Calculated properties

HSE06+SOC run on Ga0.0625Al0.9375As/Ga0.75In0.25As interface, pseudomorphic on GaAs(001) finished: band offset CBM(In0.25Ga0.75As) − CBM(Al0.9375Ga0.0625As) = -0.381 eV, band offset VBM(Al0.9375Ga0.0625As) − VBM(In0.25Ga0.75As) = -0.638 eV, computed band gap Eg of Ga0.0625Al0.9375As = 1.968 eV, computed band gap Eg of Ga0.75In0.25As = 0.950 eV
HSE06+SOC run on Al0.9375Ga0.0625As0.5625P0.4375/GaAs on GaAs(110) finished: band offset CBM(GaAs) − CBM(Al0.9375Ga0.0625As0.5625P0.4375) = 0.010 eV, band offset VBM(Al0.9375Ga0.0625As0.5625P0.4375) − VBM(GaAs) = -0.697 eV, computed band gap Eg of Al0.9375Ga0.0625As0.5625P0.4375 = 1.991 eV, computed band gap Eg of GaAs = 1.304 eV
HSE06+SOC run on In0.9375Al0.0625As0.5625P0.4375/InP0.8125As0.1875 interface, pseudomorphic on InP(110) finished: band offset CBM(InAs0.1875P0.8125) − CBM(In0.9375Al0.0625As0.5625P0.4375) = 0.064 eV, band offset VBM(In0.9375Al0.0625As0.5625P0.4375) − VBM(InAs0.1875P0.8125) = 0.197 eV, computed band gap Eg of In0.9375Al0.0625As0.5625P0.4375 = 0.919 eV, computed band gap Eg of InP0.8125As0.1875 = 1.180 eV
HSE06+SOC run on Ge/In0.125Ga0.875As0.5625P0.4375 interface, pseudomorphic on Ge(110) (remark: this method failed a lab check: barrier for electrons) finished: band offset CBM(In0.125Ga0.875As0.5625P0.4375) − CBM(Ge) = 0.090 eV
HSE06+SOC run on In0.0625Al0.9375As0.6875P0.3125/AlAs interface, pseudomorphic on GaAs(001) finished: band offset CBM(AlAs) − CBM(In0.0625Al0.9375As0.6875P0.3125) = 0.077 eV, band offset VBM(In0.0625Al0.9375As0.6875P0.3125) − VBM(AlAs) = -0.065 eV, computed band gap Eg of In0.0625Al0.9375As0.6875P0.3125 = 1.959 eV, computed band gap Eg of AlAs = 1.971 eV
HSE06+SOC run on GaAs/Ga0.6875In0.3125P interface, pseudomorphic on GaAs(001) finished: band offset CBM(In0.3125Ga0.6875P) − CBM(GaAs) = 0.265 eV, band offset VBM(GaAs) − VBM(In0.3125Ga0.6875P) = 0.391 eV, computed band gap Eg of GaAs = 1.304 eV, computed band gap Eg of Ga0.6875In0.3125P = 1.960 eV
HSE06+SOC run on InSb0.625As0.375/Al0.5625In0.4375Sb interface, pseudomorphic on InSb0.625As0.375(110) (remark: a layer has next to no gap) finished: band offset CBM(In0.4375Al0.5625Sb) − CBM(InAs0.375Sb0.625) = 0.993 eV, band offset VBM(InAs0.375Sb0.625) − VBM(In0.4375Al0.5625Sb) = 0.063 eV, computed band gap Eg of InSb0.625As0.375 = -0.033 eV, computed band gap Eg of Al0.5625In0.4375Sb = 1.023 eV
HSE06+SOC run on Si0.84375Ge0.15625/Si on Si(110) finished: band offset CBM(Si) − CBM(Si0.84375Ge0.15625) = -0.041 eV, band offset VBM(Si0.84375Ge0.15625) − VBM(Si) = 0.171 eV, computed band gap Eg of Si0.84375Ge0.15625 = 0.993 eV, computed band gap Eg of Si = 1.123 eV
HSE06+SOC run on Si/Si0.875Sn0.125 on Si0.75Ge0.25(001) finished: band offset CBM(Si0.875Sn0.125) − CBM(Si) = 0.124 eV, band offset VBM(Si) − VBM(Si0.875Sn0.125) = -0.365 eV, computed band gap Eg of Si = 0.961 eV, computed band gap Eg of Si0.875Sn0.125 = 0.721 eV
HSE06+SOC run on In0.0625Al0.3125Ga0.625As/In0.3125Al0.6875As on InP(110) finished: band offset CBM(In0.3125Al0.6875As) − CBM(In0.0625Al0.3125Ga0.625As) = 0.419 eV, band offset VBM(In0.0625Al0.3125Ga0.625As) − VBM(In0.3125Al0.6875As) = 0.281 eV, computed band gap Eg of In0.0625Al0.3125Ga0.625As = 0.933 eV, computed band gap Eg of In0.3125Al0.6875As = 1.633 eV
HSE06+SOC run on Si0.4375Ge0.5Sn0.0625/Ge interface, pseudomorphic on Si0.25Ge0.75(001) finished: band offset CBM(Ge) − CBM(Si0.4375Ge0.5Sn0.0625) = 0.127 eV, band offset VBM(Si0.4375Ge0.5Sn0.0625) − VBM(Ge) = -0.299 eV, computed band gap Eg of Si0.4375Ge0.5Sn0.0625 = 0.875 eV, computed band gap Eg of Ge = 0.704 eV
HSE06+SOC run on Hg0.375Cd0.1875Mg0.4375Se/ZnTe0.6875S0.3125 interface, pseudomorphic on ZnTe0.6875S0.3125(001) finished: band offset CBM(ZnS0.3125Te0.6875) − CBM(Hg0.375Cd0.1875Mg0.4375Se) = 1.090 eV, band offset VBM(Hg0.375Cd0.1875Mg0.4375Se) − VBM(ZnS0.3125Te0.6875) = -0.722 eV, computed band gap Eg of Hg0.375Cd0.1875Mg0.4375Se = 1.400 eV, computed band gap Eg of ZnTe0.6875S0.3125 = 1.768 eV
HSE06+SOC run on Ga0.25Al0.75N/Al0.6875In0.3125N interface, pseudomorphic on GaN(0001) finished: band offset CBM(In0.3125Al0.6875N) − CBM(Al0.75Ga0.25N) = -1.167 eV, computed band gap Eg of Ga0.25Al0.75N = 4.544 eV, computed band gap Eg of Al0.6875In0.3125N = 2.908 eV
HSE06+SOC run on ZnTe0.0625Se0.9375/AlAs interface, pseudomorphic on Ge(110) (remark: this method failed a lab check: barrier for electrons) finished: band offset CBM(AlAs) − CBM(ZnSe0.9375Te0.0625) = 0.149 eV
HSE06+SOC run on GaAs/Ga0.8125In0.1875As interface, pseudomorphic on GaP0.625Sb0.375(001) finished: band offset CBM(In0.1875Ga0.8125As) − CBM(GaAs) = -0.180 eV, band offset VBM(GaAs) − VBM(In0.1875Ga0.8125As) = -0.024 eV, computed band gap Eg of GaAs = 1.215 eV, computed band gap Eg of Ga0.8125In0.1875As = 1.011 eV
HSE06+SOC run on Ge/Al0.1875Ga0.8125P0.5Sb0.5 interface, pseudomorphic on Ge(110) (remark: this method failed a lab check: barrier for electrons) finished: band offset CBM(Al0.1875Ga0.8125P0.5Sb0.5) − CBM(Ge) = 0.015 eV
HSE06+SOC run on Al0.75Ga0.25As0.875P0.125/Al0.5In0.5P interface, pseudomorphic on GaAs(001) finished: band offset CBM(In0.5Al0.5P) − CBM(Al0.75Ga0.25As0.875P0.125) = -0.062 eV, band offset VBM(Al0.75Ga0.25As0.875P0.125) − VBM(In0.5Al0.5P) = 0.308 eV, computed band gap Eg of Al0.75Ga0.25As0.875P0.125 = 1.954 eV, computed band gap Eg of Al0.5In0.5P = 2.199 eV
HSE06+SOC run on Mg0.3125Hg0.6875Te/CdTe interface, pseudomorphic on Mg0.3125Hg0.6875Te(001) finished: band offset CBM(CdTe) − CBM(Hg0.6875Mg0.3125Te) = 0.580 eV, band offset VBM(Hg0.6875Mg0.3125Te) − VBM(CdTe) = 0.153 eV, computed band gap Eg of Mg0.3125Hg0.6875Te = 0.538 eV, computed band gap Eg of CdTe = 1.270 eV
HSE06+SOC run on Al0.5Ga0.5As0.9375P0.0625/GaAs interface, pseudomorphic on GaAs(110) finished: band offset CBM(GaAs) − CBM(Al0.5Ga0.5As0.9375P0.0625) = -0.337 eV, band offset VBM(Al0.5Ga0.5As0.9375P0.0625) − VBM(GaAs) = -0.319 eV, computed band gap Eg of Al0.5Ga0.5As0.9375P0.0625 = 1.960 eV, computed band gap Eg of GaAs = 1.304 eV
HSE06+SOC run on GaAs/Ga0.375In0.625P interface, pseudomorphic on GaAs(001) finished: band offset CBM(In0.625Ga0.375P) − CBM(GaAs) = 0.040 eV, band offset VBM(GaAs) − VBM(In0.625Ga0.375P) = 0.400 eV, computed band gap Eg of GaAs = 1.304 eV, computed band gap Eg of Ga0.375In0.625P = 1.745 eV
HSE06+SOC run on Al0.75Ga0.25As0.0625Sb0.9375/In0.1875Al0.5625Ga0.25As0.5625Sb0.4375 on InAs(110) finished: band offset CBM(In0.1875Al0.5625Ga0.25As0.5625Sb0.4375) − CBM(Al0.75Ga0.25As0.0625Sb0.9375) = -0.586 eV, band offset VBM(Al0.75Ga0.25As0.0625Sb0.9375) − VBM(In0.1875Al0.5625Ga0.25As0.5625Sb0.4375) = 0.157 eV, computed band gap Eg of Al0.75Ga0.25As0.0625Sb0.9375 = 1.360 eV, computed band gap Eg of In0.1875Al0.5625Ga0.25As0.5625Sb0.4375 = 0.932 eV
a dielectric-dependent hybrid+SOC run on Sr0.5Ba0.5GeO3/PbGe0.5Zr0.5O3 interface, pseudomorphic on SrTiO3(001) (remark: this method failed a lab check: barrier for electrons) finished: band offset CBM(PbZr0.5Ge0.5O3) − CBM(Ba0.5Sr0.5GeO3) = 2.575 eV
HSE06+SOC run on Al0.3125Ga0.6875As0.875P0.125/Ga0.375Al0.625As interface, pseudomorphic on GaAs(110) finished: band offset CBM(Al0.625Ga0.375As) − CBM(Al0.3125Ga0.6875As0.875P0.125) = 0.022 eV, band offset VBM(Al0.3125Ga0.6875As0.875P0.125) − VBM(Al0.625Ga0.375As) = 0.133 eV, computed band gap Eg of Al0.3125Ga0.6875As0.875P0.125 = 1.797 eV, computed band gap Eg of Ga0.375Al0.625As = 1.952 eV
HSE06+SOC run on Ga0.9375Al0.0625As/In0.1875Al0.375Ga0.4375As interface, pseudomorphic on Ga0.9375Al0.0625As(001) finished: band offset CBM(In0.1875Al0.375Ga0.4375As) − CBM(Al0.0625Ga0.9375As) = 0.121 eV, band offset VBM(Al0.0625Ga0.9375As) − VBM(In0.1875Al0.375Ga0.4375As) = 0.101 eV, computed band gap Eg of Ga0.9375Al0.0625As = 1.377 eV, computed band gap Eg of In0.1875Al0.375Ga0.4375As = 1.600 eV